hexagonal SbVSe₄ in P6̄m2, (112̄0) plane strained biaxially by +1% by LDA => magnetization M 0.15 Bohr magnetons per atom